{"formula": "clean CoSi₂(111) surface with Si–Co–Si trilayer termination", "case": "C atom (bonded to O and Co; C-O 1.14 Å, C-Co 1.80 Å; one of 2 alike) of intact adsorbed Co(CO)3(NO), coverage = 0.91/nm2", "xc": "RPBE ΔSCF on r2SCAN+rVV10 geometries", "remark": "its lab check passed, but had no case like this; at best metastable, as a reacted form is lower", "C 1s binding energy (referenced to the Fermi level, calibrated to one measured line) [eV]": 286.09}
{"formula": "amorphous SiO2 with 4.1 Si-CH3 per nm²", "case": "reaction HfCp(NMe2)3 → Hf(C5H5)(NMe2)2* + NMe2* (opening one of the surface's Si-O bonds; HfCp(NMe2)3 = (cyclopentadienyl)tris(dimethylamido)hafnium), 1.45 nm² cell", "xc": "optB88-vdW//r2SCAN+rVV10", "remark": "r2SCAN+rVV10 missed its lab check on barriers; an unconfirmed saddle; may include the release of crowding strain; one patch of a glass that a learned potential made; the slab may have a lower form", "activation barrier from the adsorbed state [eV]": 1.13, "ΔE_TS (vs. separated reactants) [eV]": 0.08}